- Ga-site-doped InGaZnO4 (R3m, Si/(Si + Ga) = 6.25 at.%, N_Si = 7.7×10²⁰ cm⁻³), crystal with Ga and Zn in separate layers, periodic array of neutral dopants, at the undoped r2SCAN lattice, no spin-orbit coupling: r²SCAN (remark: the same calculation in HSE06 missed its lab check) optical effective mass along c (undoped host with as many electrons in rigid bands) 0.395 m_e, optical effective mass perpendicular to c (undoped host with as many electrons in rigid bands) 0.389 m_e
- Sc3Rh5B2 (space group #127), r2SCAN structure: PBEsol + Boltzmann transport with a constant mean free path (remark: not checked against measurements) transverse orbital magnetoresistance Δρ/ρ (averaged over three axes, with field times mean free path at 100 T nm) 3.2 %, transverse orbital magnetoresistance Δρ/ρ (averaged over three axes, with field times mean free path at 1000 T nm) 64 %, longitudinal orbital magnetoresistance Δρ/ρ (averaged over three axes, with field times mean free path at 100 T nm) 1.8 %, longitudinal orbital magnetoresistance Δρ/ρ (averaged over three axes, with field times mean free path at 1000 T nm) 32 %
- amorphous-phase Ga2O3, O atom (neighbours Ga at 1.78 Å (which has 4 O), Ga at 1.78 Å (4 O); 3.63 Å from the defect) at an O vacancy (charge 0; the missing O was bonded to 3 Ga; nearest metals Ga at 1.3 Å, Ga at 1.7 Å, Ga at 2.4 Å, Ga at 3.3 Å and Ga at 3.7 Å): HSE06 ΔSCF on r²SCAN geometries (remark: not checked against measurements; a learned potential made the glass) core-level O 1s binding-energy shift (relative to its element's mean in the defect-free film) -0.94 eV
- α-Al2O3 (space group R-3c), interstitial Al, in its lowest form at each charge: DD-r²SCAN (remark: not checked against measurements) transition level above valence band (+3/+1) 7.95 eV, pressure coefficient of the transition level's height above the valence band (+3/+1) 27 meV/GPa, pressure coefficient of the transition level's depth below the conduction band (+3/+1) 24 meV/GPa